Ga3O3N [Pm] was studied in r2SCAN, where its mean Bader basin volume (Ga) equals 9.1 Å³, its mean Bader basin volume (O) equals 14.6 Å³ and its mean Bader basin volume (N) equals 18.0 Å³.
Ca4 I5 P1 [C2/m, no. 12] was studied in r2SCAN+rVV10, where its electron density of states mass equals 1.3 m_e, its effective density of conduction states at 300 K equals 3.8e+19 per cm³, its distance to the next conduction band equals 0.34 eV, its hole mass equals 1.2 m_e, its hole density of states mass equals 2.1 m_e and its effective density of valence states at 300 K equals 7.9e+19 per cm³.
Cs2 Na1 Se2 [C2/m, no. 12] was studied in r2SCAN+rVV10 shifted to the HSE06 gap, where its computed onset above band gap equals 0.01 eV, its onset of direct absorption at 10 per μm equals 3.91 eV, its direct absorption at 589 nm equals 0.00 per μm and its efficiency of an ideal solar cell 0.5 μm thick by direct absorption equals 19.2 %.
Br7 Cs1 K2 Sn2 [Imm2, no. 44] was studied in r2SCAN+rVV10, where its volume equals 37.1 Å³/atom.